First-principles data

According to HSE, a neutral Pb-on-Ba antisite in Ba2PbB6O12 [R-3] (42-atom cell, from the pure elements) has a defect formation energy of 4.79 eV.
According to r2SCAN+rVV10, neutral V_S (site 4 of 4) in tantalum niobium molybdenum sulfide TaNb2MoS8 [P-6m2] (48-atom cell, chemical potentials of the pure elements) has a defect formation energy of 3.01 eV.
At the HSE06+D3(BJ) level, neutral In_i in indium bismuth selenide InBi4Se7 [P-3m1] (36-atom cell, chemical potentials of the pure elements) (remark: doubtful: it includes the strain energy of another functional's geometry) shows a defect formation energy of 0.25 eV.
At the r2SCAN+rVV10 level, a neutral Hf-on-Sc antisite in LuScHfO5 [Cmc21] (32-atom cell, from the pure elements) shows a defect formation energy of 2.55 eV.
According to HSE, neutral V_Si (next to 6 Ti and 3 Zr) in zirconium titanium silicide ZrTiSi [P31m] (27-atom cell, chemical potentials of the pure elements) (remark: doubtful: it includes the strain energy of another functional's geometry) has a defect formation energy of 4.70 eV.
At the GGA-PBEsol level, neutral Zn_Cu in Mg-Sc-Cu-Zn compound MgScCuZn [F-43m] (32-atom cell, chemical potentials of the pure elements) shows a defect formation energy of -0.24 eV.
According to r²SCAN, neutral N_P in InB4N4P [R3m] (40-atom cell, chemical potentials of the pure elements) has a defect formation energy of -1.46 eV.
At the r²SCAN level, neutral P_Pd in rubidium palladium phosphide Rb2PdP2 [Cmcm] (30-atom cell, chemical potentials of the pure elements) shows a defect formation energy of 2.15 eV.
According to rVV10, neutral Au_i in AuSe6Br2 [P-1] (27-atom cell, chemical potentials of the pure elements) has a defect formation energy of 0.67 eV.
At the AM05 level, a neutral Nb vacancy in KAl2NbO6 [C2/c] (40-atom cell, from the pure elements) (remark: doubtful: it includes the strain energy of another functional's geometry) shows a defect formation energy of 15.88 eV.
At the r2SCAN+D3(BJ)-ATM level, a neutral Zr interstitial in ZrTi4S10 [P-3m1] (45-atom cell, from the pure elements) (remark: doubtful: the cell, or its vacuum, may be too small for this result) shows a defect formation energy of -3.19 eV.
At the GGA-PBEsol level, neutral V_Zn in Sc-Zn-Ga compound ScZnGa5 [P4/mmm] (28-atom cell, chemical potentials of the pure elements) shows a defect formation energy of -0.37 eV.
At the GGA-PBEsol level, a neutral Pd vacancy in Cs2PdH4 [P42/mnm] (28-atom cell, from the pure elements) shows a defect formation energy of 2.10 eV.
According to OFR2, neutral V_In (site 2 of 4) in In4Ga3P6As [Cm] (42-atom cell, chemical potentials of the pure elements) (remark: doubtful: it includes the strain energy of another functional's geometry) has a defect formation energy of 2.91 eV.
At the r²SCAN level, neutral V_Tl (site 2 of 3) in Pd-Tl compound Pd13Tl9 [P-3m1] (44-atom host supercell, Tl-rich regime) (remark: doubtful) shows a defect formation energy of 1.70 eV.
At the SevenNet-l3i5 (machine-learned potential) level, neutral Al_Ga (site 2 of 3) in gallium aluminum nitride Ga3AlN4 [R3m] (32-atom cell, chemical potentials of the pure elements) shows a defect formation energy of -1.89 eV.
At the r2SCAN+rVV10 level, neutral Mo_W in chromium tungsten molybdenum carbide Cr2WMoC4 [Pmm2] (32-atom cell, chemical potentials of the pure elements) shows a defect formation energy of 0.00 eV.
At the MS-B86bl level, neutral H_i in Ca-Pd-Au compound Ca8PdAu5 [I-4] (28-atom cell, chemical potentials of the pure elements) (remark: doubtful: it includes the strain energy of another functional's geometry) shows a defect formation energy of -0.10 eV.
At the HSE level, neutral V_Zn (site 1 of 3) in Ca-Zn-In-Ga compound Ca2Zn4InGa3 [P-4m2] (30-atom cell, chemical potentials of the pure elements) (remark: doubtful: it includes the strain energy of another functional's geometry) shows a defect formation energy of 1.35 eV.
According to HSE, neutral H_i in lanthanum zinc silicide LaZnSi [I41md] (30-atom cell, chemical potentials of the pure elements) (remark: doubtful: it includes the strain energy of another functional's geometry) has a defect formation energy of -0.80 eV.
According to r2SCAN+rVV10, a neutral Zn interstitial in LaZnF5 [C2/c] (28-atom cell, from the pure elements) (remark: doubtful: it includes the strain energy of another functional's geometry) has a defect formation energy of 1.79 eV.
At the HSE level, neutral Al_Sb (next to 4 Ga) in gallium aluminum antimonide Ga4AlSb5 [I-4] (30-atom cell, chemical potentials of the pure elements) (remark: doubtful: it includes the strain energy of another functional's geometry) shows a defect formation energy of 2.19 eV.
At the GGA-PBEsol level, neutral V_Cu (7-fold site) in magnesium copper arsenide MgCuAs [P3m1] (54-atom cell, chemical potentials of the pure elements) shows a defect formation energy of -0.58 eV.
According to PET-OMat-S+D3(BJ) (machine-learned potential), neutral V_S in LuSBr [Pmmn] (24-atom cell, chemical potentials of the pure elements) has a defect formation energy of 5.04 eV.
According to HSE, neutral Ga_Y (next to 1 O) in yttrium gold gallium oxide Y4AuGaO [P21/m] (28-atom cell, chemical potentials of the pure elements) (remark: doubtful: it includes the strain energy of another functional's geometry) has a defect formation energy of 1.48 eV.
At the GGA-PBEsol level, neutral B_i in Cr-Pt compound CrPt2 [Fmmm] (36-atom host supercell, Cr-rich regime) (remark: doubtful: it relaxed to a cell whose proportions differ from the given one's by over 8%) shows a defect formation energy of 0.89 eV.
At the r2SCAN+rVV10 level, neutral W_Mn in calcium manganese tungsten oxide Ca2MnWO6 [P21/c] (40-atom cell, chemical potentials of the pure elements) (remark: not the ground state; doubtful: it includes the strain energy of another functional's geometry) shows a defect formation energy of 2.65 eV.
According to SCAN+rVV10, neutral V_N (next to 6 Hf) in scandium hafnium nitride ScHf3N4 [Pm-3m] (32-atom cell, chemical potentials of the pure elements) (remark: doubtful: it includes the strain energy of another functional's geometry) has a defect formation energy of 4.10 eV.
According to SG4, a neutral Ag vacancy (10-fold site) in Au8Ag3Ga2 [Cmmm] (26-atom cell, from the pure elements) (remark: doubtful: it includes the strain energy of another functional's geometry) has a defect formation energy of 0.93 eV.
At the GGA-PBEsol level, a neutral In-on-Ga antisite (site 2 of 3) in Sc2In3Ga3N8 [Cm] (32-atom cell, from the pure elements) shows a defect formation energy of 1.01 eV.
According to r2SCAN+D3(BJ), neutral V_Os in strontium osmium hydride Sr2OsH6 [Fm-3m] (72-atom cell, chemical potentials of the pure elements) has a defect formation energy of 6.64 eV.
At the GGA-PBEsol level, neutral V_La in magnesium lanthanum silicide Mg6La2Si3 [P31m] (66-atom cell, chemical potentials of the pure elements) shows a defect formation energy of 3.80 eV.